PdCl2 (C2/c) / rev-vdW-DF2 / formation energy from the elements -0.6 eV per atom; vs observed: PdCl2 (phase not stated): formation enthalpy -171.5 kJ/mol (298 K)
Zn₂AsBr, free-standing 2D crystal / LDA / formation energy from the elements -0.3 eV per atom
rutile niobium(IV) oxide / LDA (remark: doubtful: it includes the strain energy of another functional's geometry) / formation energy from the elements -2.9 eV per atom; vs observed: formation enthalpy -797 kJ/mol (rutile type)
Al<sub>2</sub>GaInAsP<sub>2</sub>Sb (Pm), 3 + 3 superlattice / PBEsol / formation energy from the elements -0.3 eV per atom
V<sub>2</sub>WTiO<sub>8</sub> (P2), 2 + 2 superlattice / r²SCAN / formation energy from the elements -2.7 eV per atom
ordered SnS<sub>1.5</sub>Se<sub>0.5</sub> (P3m1) / PET-MAD-S 1.6+D3(BJ) (machine-learned potential) / formation energy from the elements -0.6 eV per atom
VNbTa<sub>2</sub>C<sub>2</sub> (P3m1), 1 + 1 superlattice / SevenNet-0 (machine-learned potential) / formation energy from the elements -0.5 eV per atom
SnHf<sub>2</sub>SiO<sub>8</sub> (P-1), 1 + 1 superlattice / PBE / formation energy from the elements -2.7 eV per atom
Cd<sub>2</sub>ZnMgSe<sub>4</sub> (Pc), 2 + 2 superlattice / MACE-MPA-0+D3(BJ) (machine-learned potential) / formation energy from the elements -0.8 eV per atom
vacancy-ordered double perovskite cesium hexachlorotungstate(IV) / PBE / formation energy from the elements -1.4 eV per atom; vs observed: formation enthalpy -1446 kJ/mol (298 K, combustion calorimetry)
ordered Mg<sub>0.5</sub>Cd<sub>0.5</sub>Te (P-4m2) / PBEsol / formation energy from the elements -0.6 eV per atom
SnTiBiLiO<sub>6</sub> (R3), 1 + 1 superlattice / LDA (remark: doubtful: it includes the strain energy of another functional's geometry) / formation energy from the elements -2.3 eV per atom
AlInAsSb (Pmm2) / BLYP+D3(BJ) / formation energy from the elements -0.3 eV per atom
IrPd (P-3m1), 4 + 4 superlattice / PBE / formation energy from the elements 0.1 eV per atom
SnCoCuMn<sub>2</sub>Ge (P-6m2), 1 + 1 superlattice / PBE / formation energy from the elements 0.0 eV per atom
NiCoGe<sub>4</sub> (P4/mmm) / PBEsol / formation energy from the elements -0.2 eV per atom
VNbAsP (Imm2) / PET-OMAD-S (machine-learned potential) / formation energy from the elements -0.8 eV per atom
GaIn<sub>3</sub>Te<sub>2</sub>SeS (P3m1), 2 + 2 superlattice / MACE-MPA-0+D3(BJ) (machine-learned potential) / formation energy from the elements -0.4 eV per atom
SnHfGeSiO<sub>8</sub> (P2), 2 + 2 superlattice / MACE-MPA-0 (machine-learned potential) / formation energy from the elements -2.5 eV per atom
Cr<sub>2</sub>Ti<sub>2</sub>CN<sub>3</sub> (Cmmm), 1 + 1 superlattice / LDA (remark: doubtful: it includes the strain energy of another functional's geometry) / formation energy from the elements -1.2 eV per atom
FeCoPtNi (Pmmm) / PBE (remark: doubtful: it includes the strain energy of another functional's geometry) / formation energy from the elements -0.1 eV per atom
MoTiN<sub>2</sub> (P-6m2) / PW91 (remark: doubtful: it includes the strain energy of another functional's geometry) / formation energy from the elements -1.0 eV per atom
Co<sub>4</sub>Pd (C2/m) / PBEsol / formation energy from the elements 0.1 eV per atom
PbSnCSi (Pmm2), 1 + 1 superlattice / PET-OMAD-S (machine-learned potential) / formation energy from the elements 0.9 eV per atom
BiCuNiMn<sub>2</sub>Sb (Pmm2), 1 + 1 superlattice / SCAN (remark: doubtful: it includes the strain energy of another functional's geometry) / formation energy from the elements -0.2 eV per atom
Ga<sub>2</sub>In<sub>2</sub>Sb<sub>3</sub>P (Cmm2), 1 + 1 superlattice / PBEsol (remark: doubtful: it includes the strain energy of another functional's geometry) / formation energy from the elements -0.1 eV per atom
lanthanum lutetium oxide (P3m1) / WC (remark: doubtful: it includes the strain energy of another functional's geometry) / formation energy from the elements -3.5 eV per atom
PdPt<sub>3</sub>Si<sub>4</sub> (Pm) / PET-OMat-S (machine-learned potential) / formation energy from the elements -0.6 eV per atom
AlIn<sub>2</sub>BN<sub>4</sub> (P3m1), 2 + 2 superlattice / PBE / formation energy from the elements -0.1 eV per atom
rutile hafnium(IV) oxide / PBE (remark: doubtful: it includes the strain energy of another functional's geometry) / formation energy from the elements -3.5 eV per atom; vs observed: HfO2 (monoclinic, P21/c): formation enthalpy -1144.7 kJ/mol (298 K)
Bi2Se2Te, sheet / LDA (remark: doubtful: it includes the strain energy of another functional's geometry) / formation energy from the elements -0.2 eV per atom
AlGa<sub>3</sub>Sb<sub>2</sub>As<sub>2</sub> (Amm2), 1 + 1 superlattice / PET-MAD-S 1.6 (machine-learned potential) / formation energy from the elements -0.3 eV per atom